First-principles data

1. oxygen vacancy near the a-HfO$_2$/a-Al$_2$O$_3$ interface, 0.5 Å into the amorphous Al2O3 from interface 2, at a site bonded to 2 Al + 1 Hf: DFT-HSE06 (remark: one site in one model) net spin moment (charge state -1) 1 μB, shortest distance across the vacancy, Al-Hf (charge state -1) 3.01 Å, largest Hirshfeld spin of one atom, on Hf (charge state -1) 0.27 μB
2. wurtzite AlN co-doped with Mg (16.7% of cation sites) and Si (16.7% of cation sites), (0001) film at +2% biaxial strain, one quasi-random Al32Mg8Si8N48 cell: DFT (LDA) (remark: the same calculation in HSE06 missed its lab check) calculated band gap (counting any defect levels) 2.9 eV
3. the reaction Ti(CH3CH(CH2)CH3)Cl3* → TiCl3* + CH3CH(CH2)CH3* on Al-terminated Al3Ti(110): harmonic transition-state theory on r²SCAN+rVV10//rev-vdW-DF2 (remark: the same calculation in rev-vdW-DF2 missed its lab check on barriers) log10 of the forward rate constant in s⁻¹ (200 °C) 8.9, log10 of the forward rate constant in s⁻¹ (300 °C) 9.7, log10 of the forward rate constant in s⁻¹ (400 °C) 10.4
4. clean MgO(100) surface, surface Mg atom (bonded to 5 O, and to F of the adsorbate; 0.2 Å above the adsorbate-free surface's top heavy atom) beside reacted HF (split into F (on Mg) and H (on O)), coverage 0.71 per nm²: r²SCAN on r²SCAN+rVV10 geometries (remark: other products may be lower) Bader charge of Mg (ground state) 1.68 e, Bader charge of Mg (with the core hole, counting its charge) 2.29 e
5. polar orthorhombic (Pca21) Hf0.5Zr0.5O2 with Gd on 6.25% of the cation sites and compensating vacancies on 1.56% of the O sites, (001) film at +2% biaxial strain, one quasi-random Hf15Zr15Gd2O63 cell: HSE06 on r²SCAN+rVV10 geometries (remark: not checked against measurements; 4f levels left out) calculated band gap (counting any defect levels) 4.8 eV
6. porous OSG (SiCOH) with CH3/Si = 2/3 (Si$_{27}$C$_{18}$O$_{45}$H$_{54}$ cell), reaction Si-O + NH3 → Si-NH2 + H-O of one molecule with one Si-O bond, at one 1.63 Å bond picked as typical, with the attacked Si bonded to 4 O, and the leaving O to 2 Si at an angle of 137° to the bond, at the transition state: r²SCAN+rVV10 (remark: the glass is a bond-switching model) Bader charge of the attacked Si 3.22 e, Bader charge of the leaving O -1.56 e, Bader charge of the molecule's N -1.53 e, Bader charge of the transferred H 0.53 e
7. Σ77 (645)[11-2] symmetric tilt grain boundary in bcc W: DFT-r2SCAN radius of the largest interstitial hole, to the nearest nucleus 2.21 Å
8. wurtzite AlN with Sr on 4.17% of the cation sites and Si on 4.17% of the cation sites, stress-free, one quasi-random Al44Sr2Si2N48 cell: DFT-PBEsol static permittivity perpendicular to c (at fixed strain) 8.73, static permittivity along c (at fixed strain) 10.90
9. 4H-carborundum [P6$_3$mc, no. 186], Si-site Cr (Cr$_{\mathrm{Si}}$), in its lowest form at each charge: DFT-HSE06 (remark: not checked against measurements) relaxation volume (charge +1, Fermi level at the valence band top) 1.0 Å³, relaxation volume (charge +1, Fermi level at the conduction band bottom) 1.4 Å³, slope of the formation energy with tensile biaxial strain in the (001) plane (charge +1, Fermi level at the valence band top) -65 meV/%, slope of the formation energy with tensile strain under uniaxial stress along [100] (charge +1, Fermi level at the valence band top, minimum over orientations) -29 meV/%, slope of the formation energy with tensile strain under uniaxial stress along [100] (charge +1, Fermi level at the valence band top, maximum over orientations) -18 meV/%
10. orthorhombic tritantalum pentanitride, Ta-site Nb (Nb$_{\mathrm{Ta}}$), on the 8f site with 6 N neighbours at a mean 2.09 Å: DD-RSH-CAM (remark: a lower state may be missing) only stable charge 0.00 e
11. NiPdTe [Pnma, no. 62], r2SCAN structure, axes b < c < a: r²SCAN + spin-orbit coupling + Boltzmann transport with a constant mean free path (remark: not checked against measurements) transverse orbital magnetoresistance Δρ/ρ (averaged over three axes, with field times mean free path at 100 T nm) 3.3 %, transverse orbital magnetoresistance Δρ/ρ (averaged over three axes, with field times mean free path at 1000 T nm) 66 %, longitudinal orbital magnetoresistance Δρ/ρ (averaged over three axes, with field times mean free path at 100 T nm) 1.6 %, longitudinal orbital magnetoresistance Δρ/ρ (averaged over three axes, with field times mean free path at 1000 T nm) 25 %
12. amorphous In-Ga oxide (In:Ga = 1:5), H atom (neighbours Ga at 1.64 Å (which has 4 O), Ga at 1.83 Å (4 O); nearest O at 2.41 and 2.60 Å) at an O vacancy holding one H (charge 0; as H on metal; the missing O was bonded to 3 Ga; nearest metals Ga at 1.7 Å, Ga at 1.9 Å, Ga at 2.2 Å, In at 3.1 Å and Ga at 3.4 Å): LAK on r²SCAN geometries (remark: not checked against measurements; a learned potential made the glass; this form is never the stable one in HSE06) isotropic ¹H hyperfine coupling 11 MHz, principal ¹H hyperfine value (smallest in size) 9.2 MHz, principal ¹H hyperfine value (middle in size) 10.0 MHz, principal ¹H hyperfine value (largest in size) 13.8 MHz
13. Σ11 (7 7 10)/(1 1 14)[1-10] asymmetric tilt grain boundary in bcc Mo: RPBE (remark: the same calculation in r2SCAN missed its lab check) grain boundary energy 1.923 J/m²
14. amorphous SiO$_2$ with 4.1 OH/nm², reaction BuCCH → C6H10(HO)* (in which the surface's Si-O bond parts, with what it took from the surface in brackets; BuCCH = 1-hexyne), 1.45 nm² cell: HSE06-D3(BJ)//r²SCAN+rVV10 (remark: r2SCAN+rVV10 missed its lab check on barriers; one patch of a glass that a learned potential made; the slab has a lower form) activation barrier (from the adsorbed state) 2.54 eV, transition-state energy (relative to the separated reactants) 1.52 eV
15. amorphous silicon oxyfluoride (SiOF) whose F atomic fraction is 7% (represented by Si$_{36}$F$_8$O$_{68}$), reaction Si-F + HF → Si-F + HF of one molecule with one Si-F bond, at one 1.59 Å bond picked for a low product, with the attacked Si bonded to 1 F and 3 O, and the leaving F to 1 Si: r²SCAN on r²SCAN+rVV10 geometries (remark: the same calculation in r2SCAN+rVV10 missed its lab check on reaction energies; the glass is a bond-switching model; an exchange, so it measures only a rearrangement of the glass) reaction energy (from the free gas and the empty glass, with the by-product removed to the gas, negative if favourable) 0.00 eV
16. an isolated pair of neutral Ge and Ru atoms, lowest electronic state found: scalar-relativistic r²SCAN energy of the next electron configuration found above the lowest (1.6 Å apart) 0.26 eV, energy of the next electron configuration found above the lowest (1.8 Å apart) 0.77 eV, energy of the next electron configuration found above the lowest (2 Å apart) 0.35 eV
17. Cl atom transfer from adsorbed AlHCl to the Al-terminated Al$_3$Ta(110) surface, leaving AlH*: optB88-vdW//rev-vdW-DF2 (remark: this method puts whole depositions too far uphill) reaction energy (each species adsorbed separately) 0.46 eV
18. deposition of WSi$_2$(s) from WO$_2$Cl$_2$(g) and 12 SiHCl$_3$(g), releasing 8 SiCl$_4$(g), 2 SiCl$_3$OH(g) and 5 H$_2$(g): ωB97M-V with measured sublimation enthalpies and rev-vdW-DF2's formation energy of the solid (remark: this method missed its lab check) reaction enthalpy at 298 K -4.68 eV
19. α-gallium(III) nitride, Ga-site C (C$_{\mathrm{Ga}}$), in the growth that favours it most, with chemical potentials relative to the elements of 0 eV for C and -0.27 eV for Ga: r²SCAN with HSE06 band edges + a hydrogenic model with r²SCAN's band mass (remark: not checked against measurements) formation energy with Fermi level at valence band top (charge 0) 5.83 eV
20. fcc Al(100) surface with one F adatom per surface cell, 128 Å² surface cell: DFT-r2SCAN (remark: not checked against measurements) fraction of reflected electrons that keep their in-plane wavevector 0.89, fraction of electrons reflected into another band 0.01
21. CH$_3$C(CH)CC(CH$_2$)CH$_3$ adsorbate on Ru(10$\bar{1}$1): rev-vdW-DF2 (remark: this method missed its lab check) formation energy (against CH4(g) and H2(g)) 4.13 eV
22. amorphous InGaZnO4 of low density (4.75 g/cm³), H atom (of a hydroxyl; nearest O at 0.964 and 3.07 Å; its O has Ga at 1.87 Å (which has 4 O), In at 2.21 Å (6 O)) at interstitial H (charge +1; as a hydroxyl; nearest metals Ga at 2.4 Å, In at 2.7 Å, Ga at 3.3 Å, Zn at 3.5 Å and Ga at 3.7 Å): DFT-r2SCAN (remark: such values missed their lab check, which had only other elements; a learned potential made the glass) quadrupole coupling C_Q of ²H 0.307 MHz, field-gradient asymmetry η 0.08
23. gas-phase dissociation TiCl3(OPh) → TiCl2(OPh) + Cl: PBE0-D3(BJ)//ωB97X-D3(BJ) (remark: not checked against measurements) bond dissociation energy at 0 K 3.92 eV
24. clean Si$_{0.5}$Ge$_{0.5}$(001)-(2×1) at the in-plane lattice constant of Si (−2.0% strain), reaction As (adatom) + Si (top layer) → As (top layer) + Si (adatom) (an adatom's exchange into the top layer), 2.36 nm² cell: r²SCAN+rVV10 (remark: one random arrangement of the alloy) zero-point correction to the activation barrier -0.03 eV, zero-point correction to the reaction energy -0.01 eV